Computed values

At the r²SCAN level, the (110) surface of MgAl2O4 (I-42d) shows a surface energy of 1.5 J/m². Measurements on MgAl2O4 (spinel, Fd-3m) find a mean surface energy of 1.8 J/m² (surface enthalpy, derived indirectly, oxide melt solution calorimetry).

According to r²SCAN, the (010) ReRuO4 surface (Pnc2) has a surface energy of 1.8 J/m².

At the r2SCAN+rVV10 level, the (101) BNO4 surface (P21) (remark: perhaps lowered by a distortion) shows a surface energy of 0.1 J/m².

At the r²SCAN level, the (310) RhV4 surface (C2/m) shows a surface energy of 2.9 J/m².

At the r²SCAN level, the (100) TiPd2O6 surface (P2/m) (remark: may be polar) shows a surface energy of 1.4 J/m².

According to r²SCAN, the (11-22) Mn3VTiZr surface (P-3m1) has a surface energy of 2.0 J/m².

According to r²SCAN, the (130) Zr5N6 surface (Cmcm) has a surface energy of 1.6 J/m².

According to PBEsol, the (211) SnInV4Nb2 surface (P4/mmm) has a surface energy of 2.2 J/m².

According to r²SCAN, the (10-14) Mo2O3 surface (R-3c) has a surface energy of 2.3 J/m².

According to r2SCAN+rVV10, the (011) InCd5Sb2As3 surface (Cc) has a surface energy of 0.6 J/m².

According to r2SCAN+rVV10, the (10-17) ReHgCl6 surface (R3) (remark: may be polar) has a surface energy of 0.2 J/m².

At the r2SCAN+U level, the (11-23) surface of NiTiO3 (R3c) shows a surface energy of 1.7 J/m².

According to PBEsol, the (114) CoFe4B3 surface (I4/mcm) has a surface energy of 3.1 J/m².

According to r²SCAN, the (101) Al2RhNi surface (P4/mmm) (spin polarisation off) has a surface energy of 2.2 J/m².

At the r²SCAN level, the (110) NdKF4 surface (Pnma) shows a surface energy of 0.6 J/m².

At the r²SCAN level, the (10-11) SrO2 surface (P63/mmc) (remark: perhaps lowered by a distortion) shows a surface energy of 0.5 J/m².

At the r²SCAN level, the (0001) face of takedaite (Ca3B2O6) shows a surface energy of 0.7 J/m².

According to r2SCAN+rVV10, the (0001) HgI2 surface (P-3m1) (remark: perhaps lowered by a distortion) has a surface energy of 0.1 J/m².

At the r²SCAN level, the (102) MgB2O4 surface (P21/c) shows a surface energy of 1.1 J/m².

At the r²SCAN level, the (001) surface of Mn4Ir3Ga (I-4m2) shows a surface energy of 2.0 J/m².

At the r²SCAN level, the (210) RuTaAs surface (Pnma) shows a surface energy of 1.6 J/m².

At the r2SCAN+rVV10 level, the (112) surface of SrPb3OSe3 (P4/mmm) (remark: perhaps lowered by a distortion) shows a surface energy of 0.2 J/m².

According to r²SCAN, the (211) surface of Sc3Ti5Ni8 (Pm-3m) (no spin) (remark: perhaps lowered by a distortion) has a surface energy of 1.8 J/m².

According to r²SCAN, the (10-14) TiZnN2 surface (R-3m) has a surface energy of 1.0 J/m².

At the PBEsol level, the (112) InCoPd2 surface (I4/mmm) shows a surface energy of 1.5 J/m².

At the r²SCAN level, the (100) orthorhombic perovskite InBiO3 surface (Pna21) shows a surface energy of 0.9 J/m².

At the r²SCAN level, the (130) TiPdO4 surface (Cmmm) shows a surface energy of 1.4 J/m².

At the r2SCAN+rVV10 level, the (101) defect stannite Ga2ZnSe4 surface shows a surface energy of 0.7 J/m².

At the r²SCAN level, the (211) Fe4HfP2 surface (P42/mnm) shows a surface energy of 1.7 J/m².

At the r2SCAN+rVV10 level, the (310) MgCN2 surface (I-42d) shows a surface energy of 0.8 J/m².

At the r²SCAN level, the (001) In3Ru2La3 surface (C2/m) shows a surface energy of 0.9 J/m².

At the r²SCAN level, the (211) L21 GaVNi2 surface (spin polarisation off) shows a surface energy of 2.2 J/m².